First-principles data

HfCp(NMe2)3 adsorbed on Si(100)-(2×1), with one NH2 and one H on each dimer, and every NH2 on the same side of the row, molecular adsorption, coverage 0.85 nm⁻² | RPBE-D3//r2SCAN+rVV10 (remark: not checked against measurements) | adsorption energy (negative if bound): -0.74 eV
inward oxygen diffusion at TaSi<sub>2</sub>(10-12) (Si-terminated), 9.8 O/nm² (10/cell), weakest-bound adatom, surface → subsurface (≤ 2.15 Å deep), most stable site of each, rest on the surface | RPBE on rescaled rev-vdW-DF2 geometries (remark: not checked against measurements; metastable, as a structure with one of the layer's atoms under the surface lies lower; a whole plane shifted sideways, so it may depend on the slab's size) | overall electronic energy barrier (w/o ZPVE): 2.18 eV
AlN(0001) with an F to top-Al ratio of 3:4, recoil ejection of Al from the surface, Al given 18.23 eV along the outward surface normal, 3 Al-N and 2 Al-F bonds to the rest of the surface, Δz = 1.69 Å below the highest atom, 1.00 nm² cell, 0 K, single run | r2SCAN molecular dynamics | attractive force drawing Al back to the surface after 41.78 fs: 2.38 eV/Å | attractive force drawing Al back to the surface after 48.82 fs: 2.34 eV/Å | attractive force drawing Al back to the surface after 58.16 fs: 1.95 eV/Å | attractive force drawing Al back to the surface after 68.61 fs: 1.14 eV/Å | attractive force drawing Al back to the surface after 80 fs: 0.40 eV/Å
bulk InAs (F-43m) in which 3.12% of the indium sites are occupied by scandium (impurity density 5.6×10²⁰ cm⁻³), periodic impurity array (q = 0), undoped r2SCAN+rVV10 latt. params., w/o SOC | r²SCAN (remark: the same calculation in HSE06 missed its lab check) | calculated doping-induced band gap change between the host-like band edges: 0.171 eV
HfSi(210) surface step from HfI<sub>4</sub>* + H* to HfI<sub>3</sub>* + HI* (reaction on the Si-terminated slab, bulk cell b < c < a) | rev-vdW-DF2 (remark: this method missed its lab check) | activation barrier from reactants adsorbed at infinite separation: 1.98 eV
dissociation of adsorbed SiH<sub>2</sub>Cl<sub>2</sub> into adsorbed SiHCl<sub>2</sub> and H on the I-covered, Si-terminated NbSi<sub>2</sub>(10-12) surface (5.2 I nm⁻²), supercell area of 1.53 nm² | harmonic transition-state theory on optB88-vdW//rev-vdW-DF2 (remark: the same calculation in rev-vdW-DF2 missed its lab check on clean surfaces' barriers; the layer rearranges into a higher form than its reference, and a lower one may exist; the barrier may be far too high, as the top wasn't joined to the reactant; any barrier to entering the layer is left out; no saddle, as the path falls straight to the products) | log10 γ (reaction probability per gas-phase collision with the surface, no blocking by the layer, 300 °C): -3.4
amorphous phase of Y<sub>2</sub>O<sub>3</sub>, one N2 molecule | r2SCAN+rVV10 (remark: not checked against measurements; a learned potential made the glass; in some cells the gas is partly an ion, which semilocal DFT favours, or a lower path may be missing, or one of the path's saddles is unconfirmed, so the barrier may be too low) | median permeation barrier over 5 cells (highest point on the lowest-barrier path through the glass, relative to the free gas): 3.31 eV | E<sub>perm</sub> incl. ZPE (top of easiest path through the glass vs. free gas, median of 5 cells): 3.38 eV
MgZn<sub>7</sub>Se<sub>8</sub> [F-43m], N at an interstitial site (N<sub>i</sub>), alloy with an ordered atomic arrangement | r²SCAN | shortest N–Se bond length, q = +1: 1.75 Å | shortest N–Se bond length, q = 0: 1.84 Å | shortest N–Zn bond length, q = -1: 1.92 Å